DFT results

HSE06 run on bixbyite In2O3 [Ia-3, #206], P replacing O, charge +3, P relaxed off the site, like an interstitial beside a vacancy finished: on-site force constant of P along the softest direction = 18.1 eV/Å², intermediate principal on-site spring constant k_mid of phosphorus = 27.0 eV/Å², on-site spring constant k_max of phosphorus in the direction of greatest stiffness = 34.7 eV/Å²
r2SCAN run on wurtzite BeO [P63mc, #186], P replacing Be, charge +1 finished: on-site force constant of P along the softest direction = 22.7 eV/Å², intermediate principal on-site spring constant k_mid of phosphorus = 27.7 eV/Å², on-site spring constant k_max of phosphorus in the direction of greatest stiffness = 33.5 eV/Å²
HSE06 run on beta-Si3N4 [P63/m, #176], P in an interstitial position, charge +2, 1 unpaired electron finished: on-site force constant of P along the softest direction = 4.2 eV/Å², intermediate principal on-site spring constant k_mid of phosphorus = 13.2 eV/Å², on-site spring constant k_max of phosphorus in the direction of greatest stiffness = 15.9 eV/Å²